Simulation summary

DFT (PBEsol) run on YSO in Cmce, (110) surface, 10.2 Å film finished: electron affinity χ = 2.46 eV
DFT (r2SCAN) run on La₂Pt₄Ga₃Al in P4̄m2, tetragonal, Ca_{La} center, sublattice concentration 1/8 finished: lattice parameter a = 4.272 Å, lattice constant c = 10.61 Å, average of the 16 shortest interatomic distances from the doping site = 3.324 Å, relative change in volume per atom = -0.687 %